- YMoO3 (space group Pnma): r2SCAN+U first-neighbor distance r(Mo–O) 2.11 Å, first-neighbor distance r(Y–O) 2.22 Å
- AuAlSe2 (space group P42/m): r2SCAN+rVV10 maximum phonon wavenumber 429 1/cm, ⟨ωph⟩ 169 1/cm, θD (from mean phonon frequency) 323 K, width of the widest forbidden frequency range between phonon bands 43 1/cm, zero-point vibrational energy 31.4 meV/atom, constant-volume specific heat capacity at 298 K 0.242 J/(g K)
- lithium monoarsenide (space group P2_1/c), hole carriers: r2SCAN + SOC (remark: The undoped crystal's own electrons and holes change the coefficient by 10 μV/K or more up to 10¹⁹ per cm³ at 900 K, and the second set's often at heavier doping and lower temperature too. Those values hang on the gap, and on giving electrons and holes the same relaxation time. r2SCAN usually makes a gap too narrow. HSE06 gives these bands a gap of 0.98 eV) Seebeck coefficient α for a doping density of 1e+18/cm³ at 600 K 580 μV/K, Seebeck coefficient α for a doping density of 1e+19/cm³ at 600 K 391 μV/K, Seebeck coefficient α for a doping density of 1e+20/cm³ at 600 K 200 μV/K, Seebeck coefficient α for a doping density of 1e+21/cm³ at 600 K 66 μV/K
- AuAsO2 (space group C2), at 300 K: r2SCAN+rVV10 κL ∥ a (within one 100 nm grain) 3.0 W/mK, single-grain lattice thermal conductivity κl (b axis, 100 nm grain) 1.5 W/mK, grain-interior phonon thermal conductivity parallel to c at 100 nm grain size 1.0 W/mK
- ZnInRhO4 (space group Imma), at 600 K: DFT-r2SCAN phonon frequency at 50% of cumulative κ_lat (grain size 100 nm) 78 1/cm, phonon frequency at 90% of cumulative κ_lat (grain size 100 nm) 216 1/cm
- BaSr3Ti4O12 (space group P4/mmm): DFT-r2SCAN (remark: has imaginary modes) min. phonon freq. (imag. as negative) -133 1/cm, maximum phonon wavenumber 828 1/cm, highest zone-center longitudinal optical phonon frequency 779 1/cm
- CaAl2S4 (space group Fddd): DFT-r2SCAN mean polar LO phonon energy 39 meV
- Bi3SeS3 (space group P2_1/m), hole carriers: HSE06 + SOC Seebeck coefficient α for a doping density of 1e+18/cm³ at room temperature -2 μV/K, Seebeck coefficient α for a doping density of 1e+19/cm³ at room temperature -2 μV/K, Seebeck coefficient α for a doping density of 1e+20/cm³ at room temperature -2 μV/K, Seebeck coefficient α for a doping density of 1e+21/cm³ at room temperature -9 μV/K
- Rb2Hg3Te4 (space group Pbcn), Hg 4f core level, reference: mercury, in space group 166: DFT-r2SCAN binding energy relative to the valence band maximum 99.77 eV, BE shift -0.13 eV, initial-state CLS -0.71 eV, final-state part of the XPS binding energy shift 0.59 eV
- Ca5Ge3O11 (space group P-1), Ge 3d5/2 core level: DFT-HSE06 binding energy relative to the valence band maximum 28.25 eV
- Mn2HfWO8 (space group Cmmm): r2SCAN+U phonon free energy at 50 K 70 meV/atom, phonon free energy at 100 K 68 meV/atom, phonon free energy at 200 K 60 meV/atom, phonon free energy at 298 K 44 meV/atom, phonon free energy at 600 K -39 meV/atom, phonon free energy at 1000 K -205 meV/atom
- RbLiMoO4 (space group Cc): DFT-r2SCAN mean polar LO phonon energy 39 meV